{"compound": "SnZrSc2C", "space_group": "P4/mmm", "method": "r2SCAN", "ρλ along the worst axis [×10⁻¹⁶ Ω m²]": 18.0}
{"compound": "Zn4Ni2La", "space_group": "P4_2/mnm", "method": "r2SCAN", "stiffness matrix element C11 [GPa]": 132, "stiffness matrix element C12 [GPa]": 87.3, "stiffness matrix element C13 [GPa]": 86.6, "stiffness matrix element C33 [GPa]": 155, "stiffness matrix element C44 [GPa]": 42.3, "stiffness matrix element C66 [GPa]": 40.3}
{"compound": "Ga3Ni2Mg4", "space_group": "C2/m", "method": "r2SCAN", "real permittivity ε′ at 633 nm": -7.5, "imaginary part of the dielectric function at 633 nm": 18}
{"compound": "TlLi2Sb", "space_group": "Fm-3m", "method": "HSE06", "computed E_gap [eV]": 0.51}
{"compound": "Sc2Ti3Ga4", "space_group": "P21/c", "method": "r2SCAN", "net magnetization [T]": 0.19, "electron spin polarisation at ε_F [%]": 36}
{"compound": "LaPdAuSn", "space_group": "P-6m2", "method": "r2SCAN", "position of the reflectivity dip [nm]": 450, "R at the reflectance dip [%]": 35}
{"compound": "Ti4C2BiAs", "space_group": "P-6m2", "method": "r2SCAN", "stiffness matrix element C11 [GPa]": 264, "stiffness matrix element C12 [GPa]": 110, "stiffness matrix element C13 [GPa]": 78.9, "stiffness matrix element C33 [GPa]": 247, "stiffness matrix element C44 [GPa]": 83.6}
{"compound": "GaZn2BaSi", "space_group": "I4mm", "method": "r2SCAN", "R(450 nm) [%]": 54, "R(550 nm) [%]": 49, "R(633 nm) [%]": 46, "R(650 nm) [%]": 46}